Calculated properties

[r2SCAN on HSE06 geometries] wurtzite OZn, Re_Zn defect, charge +2, spin 3/2, about Cs symmetry, nucleus: Zn with 4 O at 1.92 to 2.09 Å, 3.06 Å from the atom with the most spin, mean of 2 alike: CQ(⁶⁷Zn) = 29.9 MHz, ∫(ρ↑ − ρ↓) dV over the atom's Voronoi cell = 0.011 electrons
[LAK on r2SCAN geometries] amorphous In-Ga-Zn oxide (In:Ga:Zn = 2:3:1), O atom (bonded to 3 In and 1 Zn; 3.15 Å from the defect) at an O vacancy holding one H (charge +1; as H on metal; the missing O was bonded to 2 In and 2 Ga; nearest metals In at 2.1 Å, Ga at 2.2 Å, Ga at 2.4 Å, In at 2.5 Å and Zn at 2.9 Å) (remark: such values missed their lab check; a learned potential made the glass): ¹⁷O quadrupolar coupling constant C_Q = -2.60 MHz
[HSE06 on r2SCAN geometries] cubic InP (indium phosphide) (F-43m), H_i at the P-terminated core of the 30° Shockley partial, Burgers vector 1/6⟨112⟩, line along ⟨110⟩, glide plane (111), core structure: glide set, with its core atoms paired along the line, one defect per 16.7 Å of line (remark: not checked against measurements): equilibrium charge state q at the dislocation core for EF = E_VBM + Eg/2 = -1 e, most stable charge state in the bulk with the Fermi level at mid-gap = 1 e, bulk defect level (+1/-1) above Ev = 1.33 eV
[BEEF-vdW on rev-vdW-DF2 geometries] bare Ti(0001), ordered monolayer of the thiol C6H6S (R-SH → RS* + ½ H2, R = phenyl), 4.49 molecules per nm², 2 per cell (remark: not checked against measurements; r2SCAN+rVV10's magnetism here may be an artefact; a ring has leant over, and binds through its carbons; without spin, though the layer may be magnetic): per-molecule reaction energy ΔEr (from the uncoated surface and gaseous reactant, ΔEr < 0 favorable) = -2.85 eV
[optB88-vdW//rev-vdW-DF2] H2* → 2 H* on CHC-precovered Rh(111) (4.0 CHC/nm²), in-plane cell area 1.01 nm² (remark: the same calculation in rev-vdW-DF2 missed its lab check on clean surfaces' barriers; the surface itself rearranges; an adsorbed state may be short-lived): Ea from the adsorbed reactant = 0.00 eV
[r2SCAN] amorphous Ga-Zn oxide (Ga:Zn = 5:1), O atom (bonded to 2 Ga and 2 Zn; 3.36 Å from the defect) at interstitial H (charge -1; as a hydroxyl; nearest metals Ga at 2.4 Å, Ga at 2.6 Å, Zn at 2.6 Å, Ga at 2.7 Å and Zn at 2.9 Å) (remark: such values missed their lab check; a learned potential made the glass; metals trap two of the electrons; includes a lasting rearrangement of the glass; the sign means little, as η is near 1): ¹⁷O quadrupolar coupling constant C_Q = -2.91 MHz, EFG tensor asymmetry = 0.90
[RPBE//r2SCAN+rVV10] initially bare In0.5Ga0.5As(110), after adsorbing 5.5 Cl per nm², removal of one surface atom as GaCl3(g), 1.46 nm² cell (remark: not checked against measurements; a rebuilt layer, which a real surface needn't reach; an upper bound; the alloy is an ordered stand-in): removal energy of the most easily removed site found, with surface species providing any ligands = 1.00 eV
[r2SCAN+rVV10] H/Si(100)-(2×1) with H-Si-Si-H dimers, etch step (*Si)2SiBr2 → the surface without it + SiBr2(g) (SiBr2 leaving; once the site has reacted with 1 HBr), simulation cell of 1.18 nm² (remark: its k-points omit Γ, so the gap may be too wide): energy of the highest occupied state of the initial slab, referenced to vacuum = -5.41 eV, lowest unoccupied orbital energy of the initial slab on the absolute vacuum scale = -3.68 eV, highest occupied orbital energy ε_HOMO of the slab relative to E_vac (post-step, any volatile product removed) = -5.36 eV, slab LUMO energy vs. vacuum after reaction, with any gas-phase product removed = -4.35 eV
[ωB97M-V/SMD//B3LYP-D4] aqueous-phase attack of the H2F3⁻ ion that cleaves the Si–N bond of SiH(OH)2-NHSiH3 (a cluster representing silicon nitride), 3 additional explicit water molecules, 1 M etchant, associative mechanism (remark: this method missed its lab check; ωB97M-V's Si-N barriers are far below those from measured etch rates): largest free energy barrier at 25 °C measured from the reactants or any preceding minimum = 46.7 kJ/mol, decadic logarithm of the Eyring–Polanyi rate per bond in s⁻¹ at 25 °C with etchant at 1 mol dm⁻³ = 4.6, common logarithm of the per-bond second-order rate constant k2 in L mol⁻¹ s⁻¹ (Eyring theory, 25 °C, infinite dilution) = 4.6
[RPBE//rev-vdW-DF2] Al(N(CH3)2)F2(ad) dissociation to AlF2(ad) + N(CH3)2(ad) over Ni2Al3(10-11) (Al termination) (remark: this method puts whole depositions too far uphill): energy change of the surface reaction, each species adsorbed on its own = 0.24 eV
[ωB97M-V/C-PCM//B3LYP-D4] the aqueous cleavage of the In-O bond of InCl2(H2O)-OIn(OH)2(H2O) (a cluster model of In2O3) by HF, 3 further explicit waters, etchant at 1 mol/L, a path on which the metal first binds the new group (remark: this method missed its lab check; the metal has fewer neighbors than in many solids, so may react far more easily than its film; the metal may hold too few waters; ωB97M-V's barriers on metals are below measured ones; forms with a further bridge, which can be much lower, were left out): largest free energy barrier at 25 °C measured from the reactants or any preceding minimum = 39.9 kJ/mol, decadic logarithm of the Eyring–Polanyi rate per bond in s⁻¹ at 25 °C with etchant at 1 mol dm⁻³ = 5.8
[r2SCAN on r2SCAN+rVV10 geometries] hydroxylated monoclinic HfO2(001), with 7.6 bridging OH per nm², intact adsorbed HNMe2, coverage 0.95 per nm²: change in the vacuum energy level from the adsorbate-free to the adsorbate-covered surface = -0.72 eV